Calculated properties

[r2SCAN] solid solution of indium in copper: d(SFE)/dc = -5.08 mJ/m² per at.%, stacking fault energy of the pure metal = 51.1 mJ/m², change in crystal volume due to one solute atom = 9.81 Å3